- clean platinum (111) surface, ordered monolayer of the alcohol C4H10O (R-OH → RO* + ½ H2, R = butyl), 3.75 × 10¹⁴ molecules/cm², 1 per cell: optB88-vdW on rev-vdW-DF2 geometries (remark: not checked against measurements; noisy by about 0.05 eV) work function of the uncoated surface 6.00 eV
- clean iridium (111) surface, ordered monolayer of the amine C18H39N (R-NH2 → RNH2*, R = octadecyl), 3.93 × 10¹⁴ molecules/cm², 1 per cell: r²SCAN+rVV10 on rev-vdW-DF2 geometries (remark: not checked against measurements) work function of the uncoated surface 5.63 eV
- bare RuAl(110), ordered monolayer of the phosphonic acid C18H39O3P (R-PO(OH)2 → RPO3H* + ½ H2, R = octadecyl), 3.99 molecules per nm², 1 per cell: optB88-vdW on rev-vdW-DF2 geometries (remark: not checked against measurements; r2SCAN+rVV10's magnetism here may be an artefact; noisy by about 0.05 eV) work function of the uncoated surface 4.91 eV
- adsorbate-free RuO2(110), ordered monolayer of C6H6O (R-OH → RO* + H*, R = phenyl, H* on a surface anion), 5.1 × 10¹⁴ molecules/cm², 2 per cell: optB88-vdW on rev-vdW-DF2 geometries (remark: not checked against measurements; r2SCAN+rVV10's magnetism here may be an artefact; noisy by about 0.05 eV) work function of the uncoated surface 5.75 eV
- uncoated W2N(001) in the tetragonal β-Mo2N structure type, ordered monolayer of the amine C18H39N (R-NH2 → RNH2*, R = octadecyl), 5.46 × 10¹⁴ molecules/cm², 1 per cell: optB88-vdW on rev-vdW-DF2 geometries (remark: not checked against measurements; noisy by about 0.05 eV) work function of the uncoated surface 4.23 eV
- clean copper (110) surface, ordered monolayer of the amine C10H6F17N (R-NH2 → RNH2*, R = 1H,1H,2H,2H-perfluorodecyl), 3.72 × 10¹⁴ molecules/cm², 2 per cell: r²SCAN+rVV10 on rev-vdW-DF2 geometries (remark: not checked against measurements) work function of the uncoated surface 4.56 eV